DFT results

At the Boltzmann equation in r2SCAN level, Ga2MoO6 (space group P42/mnm) shows a mean width of the phonons, as a share of their frequency, at 600 K by the Boltzmann equation in r2SCAN of 13.30 %.
According to Boltzmann equation in r2SCAN, monazite-type SrCrO₄ has a mean width of the phonons, as a share of their frequency, at 600 K by the Boltzmann equation in r2SCAN of 9.63 %.
According to Boltzmann equation in r2SCAN, Sr2La2O5 (space group Cmce) has a mean width of the phonons, as a share of their frequency, at 600 K by the Boltzmann equation in r2SCAN of 10.87 %.
According to Boltzmann equation in r2SCAN, B1 BaO has a mean width of the phonons, as a share of their frequency, at 600 K by the Boltzmann equation in r2SCAN of 24.73 %.
At the Boltzmann equation in r2SCAN level, Ag₂InGaS₄ (space group No. 82) (temperature: 600) shows a mean width of the phonons, as a share of their frequency, at 600 K by the Boltzmann equation in r2SCAN of 9.35 %.